Calculated properties

| Compound | Symmetry | Case | Functional | Remark | Result | measured |
|---|---|---|---|---|---|---|
| Mg2Ge3O8 | C2/m | - | r²SCAN | - | ion-clamped dielectric constant (r²SCAN) 3.28 | - |
| PtZnGe | Pnma | - | r²SCAN | - | cell volume per atom 16.2 Å³ per atom | - |
| V8O15 | P-1 | - | r²SCAN | - | fraction of the positive contribution to thermal expansion canceled by modes with negative Grüneisen parameters at room temperature (r2SCAN) 0.00 %; mean linear thermal expansion coefficient at room temperature within the full quasi-harmonic approximation (r2SCAN) 7.4 10⁻⁶/K; r2SCAN thermal pressure coefficient between 300 and 1000 K 4.96 MPa/K | - |
| Y$_3$Ni$_4$Zn$_2$(100) | Amm2 | no spin | r²SCAN+rVV10 | perhaps lowered by a distortion | surface energy per unit area 1.63 J m⁻² | - |
| n = 3 Ruddlesden–Popper Sr$_4$Ti$_3$O$_{10}$ | - | - | r²SCAN+rVV10 | - | formation energy from the elements -3.48 eV atom⁻¹ | - |
| CuMg$_2$InSe$_4$ | I$\bar{4}$2m | - | r²SCANh, of the electrons alone, at long wavelengths | - | refractive index anisotropy (Δn) 0.079; optical index n 2.398 | - |
| Sc$_4$SiN$_3$ | P6$_3$/mmc | - | r²SCAN | - | theoretical density 3.94 g/cm³; ΔE vs. competing phases 70 meV per atom; E$_{coh}$ per atom 6.17 eV atom⁻¹; electronic DOS g(E$_F$) 0.14 per eV per atom | - |
| FePt$_2$ | I4$_1$/amd | - | r²SCAN | - | E$_p$,mid/E$_p$,max of the three principal plasma energies 1; fraction of incident solar radiation absorbed by a flat surface 33 %; visible light transmittance of a film 10 nm thick 14 %; plasmonic FOM (−Re ε/Im ε) at 800 nm 0.16; R(800 nm) 67 %; 800 nm reflectivity contrast between light polarizations 2 points | - |
| hexagonal ZnSe | - | - | r²SCAN+rVV10 | - | formation energy from the elements -0.82 eV atom⁻¹ | ZnSe (zincblende, F-43m): formation enthalpy = -163.2 kJ/mol (300 K) |
| Cu$_{13}$Al$_3$ | P4/mmm | - | r²SCAN, Reuss's bound at 300 K | - | r2SCAN Reuss-averaged bulk modulus at room temperature 144.4 GPa | - |
| AgCdSb | F-43m | - | Meep, on r²SCAN+rVV10 | - | dense-line contrast of the mask 93.5 %; two-pitch best-focus delta of the mask 15.8 nm | - |
| Ti$_6$C$_2$N | P4$_2$/mnm | - | phonons alone in r²SCAN, at 300 K | - | r2SCAN electron mean free path at room temperature, including any spin-orbit correction 4.8 nm; electron-phonon resistivity ρ$_e$-ph at room temperature 27.58 uOhm cm | - |